First-principles data

formula & symmetry & system & method & remark & result \\
\hline
cleavage of bromine from surface-bound SiBr$_{2}$I, with SiBrI and Br both staying adsorbed, on tetragonal WSi$_{2}$(112) terminated by silicon & - & - & optB88-vdW//rev-vdW-DF2 & not checked against measurements & reaction energy with each species adsorbed separately -0.44 eV \\
neutral Ar atom interacting with a neutral Zn atom in vacuum & - & spin-polarized (unrestricted), lowest state found & scalar-relativistic r²SCAN & - & spin-squared expectation value ⟨S²⟩ at 3 Å 0.00; spin-squared expectation value ⟨S²⟩ at 3.25 Å 0.00; spin-squared expectation value ⟨S²⟩ at 3.5 Å 0.00 \\
cleavage of hydrogen from surface-bound SiH$_{2}$I$_{2}$, with SiHI$_{2}$ and H both staying adsorbed, on tetragonal MoSi$_{2}$(112) terminated by silicon & - & - & rev-vdW-DF2 & not checked against measurements & reaction energy with each species adsorbed separately -1.22 eV \\
nickel monosilicide & Pnma & free-standing (010) slab, 0.17 nm thick,, 1-atom-thick layer & PBEsol on rescaled r²SCAN geometries & not checked against measurements; as cut, the layer is separate chains rather than a bonded sheet; partly reconstructed from the ideal cut & E − E$_{bulk}$ per atom at 0 K 2.020 eV/atom; excess energy per unit nominal surface area at 0 K 2.28 J m-2 \\
gas-phase DI channel e⁻ + WClBr$_{4}$ → 2e⁻ + WClBr$_{3}$⁺ + Br & - & - & PBE0-D3(BJ)//ωB97X-D3(BJ) & not checked against measurements & 0 K thermochemical threshold energy 9.96 eV \\
reaction cyclo[CH(SiCl)CHCHCHCH]* → cyclo[CH(Si)CHCHCHCH]* + Cl* on Si-terminated ZrSi2(021) (axes c < a < b) & - & - & harmonic transition-state theory on RPBE//rev-vdW-DF2 & - & log10 k$_{f}$(200 °C) in s⁻¹ 11.6; log10 k$_{f}$(300 °C) in s⁻¹ 12.1; log10 k$_{f}$(400 °C) in s⁻¹ 12.5; log10(k$_{rev}$/s⁻¹) at 300 °C, per site at unit coverages 2.4 \\
amorphous In-Ga-Zn-O (In:Ga:Zn = 1:1:2) & - & O atom (bonded to 1 In and 2 Ga; 3.66 Å from the defect) at interstitial H (charge -1; as a hydroxyl; nearest metals Ga at 2.4 Å, In at 2.6 Å, Zn at 2.9 Å, Ga at 3.1 Å and Ga at 3.3 Å) & r²SCAN & not checked against measurements; a learned potential made the glass; metals trap two of the electrons, and in HSE06 such forms are almost never as stable as charge +1; includes a lasting rearrangement of the glass; without the cell's charged background, about 0.2 eV higher per unit of positive charge; with the core hole its sign may differ & initial-state chemical shift of the O 1s binding energy from its mean in the defect-free film 0.53 eV; O 1s BE shift (initial state only, same atom, defective minus pristine) -0.25 eV \\
clean Ru(0001) surface & - & band of the Ru-S stretch of S bonded to C and three Ru (the lower in wavenumber of 2 such; one mode per cell) at the reacting site after the step EtSH → SEt* + H* (EtSH dissociates at a bond to H), 1.0 nm² surface cell & r²SCAN+rVV10 & such values missed their lab check in r2SCAN+rVV10; the product may have lower forms & ν̃_harm 315 cm-1; harmonic frequency of the deuterated isotopologue (D replacing H) 307 cm-1 \\